Computed values

| crystal | symmetry | theory | result |
|---|---|---|---|
| monoclinic copper chromium niobium sulfide (Cu2Cr3NbS8) | C2, #5 | DFT (r2SCAN) | crystal density 4.27 g/cm³ |
| hexagonal yttrium gallium silicide (Y10Ga3Si3) | P-62m, #189 | DFT (r2SCAN) | principal component of the electric field gradient at the gallium site 7.98 ×10²¹ V/m²; EFG asymmetry (Ga) 0.01; magnitude of the Ga quadrupole coupling constant 33.0 MHz; highest nuclear quadrupole resonance frequency of gallium 16.5 MHz; principal component of the electric field gradient at the silicon site 3.37 ×10²¹ V/m²; EFG asymmetry (Si) 0.23 |